Simulation summary

We ran DFT (r2SCAN) on Ge on Ga's site with added H near the interface of amorphous Al2O3 on amorphous InGa3Zn2O8 (2.1 Å into the amorphous InGa3Zn2O8 from interface 1) (remark: one site in one model; one charge is only metastable; the glass itself may hold the carrier; includes a wider rearrangement of the stack; the same calculation in HSE06 missed its lab check) and found that its trap energy E$_{T}$ − E$_{V}$ for the +2/+1 transition, with respect to the a-InGa$_{3}$Zn$_{2}$O$_{8}$ valence band is 2.60 eV and its trap energy E$_{T}$ − E$_{V}$ for the +2/0 transition, with respect to the a-InGa$_{3}$Zn$_{2}$O$_{8}$ valence band is 1.94 eV.

When a Ga vacancy with added H near the interface of amorphous HfO2 on amorphous InGa3Zn2O8 (3.0 Å into the amorphous InGa3Zn2O8 from interface 1) is calculated with TASK (remark: one site in one model; a metastable level in HSE06; the glass itself may hold the carrier; the passivant doesn't stay bonded at the defect; the defect moves or rebonds away from this site; includes a wider rearrangement of the stack; the same calculation in HSE06 missed its lab check), the trap energy E$_{T}$ − E$_{V}$ for the +3/+2 transition, with respect to the a-InGa$_{3}$Zn$_{2}$O$_{8}$ valence band is 0.51 eV.